Simulation summary

Within r2SCAN, Cd14TiTe16 (P-42m, No. 111) is found to have a shear modulus of 13 GPa and a Young's modulus E of 34 GPa.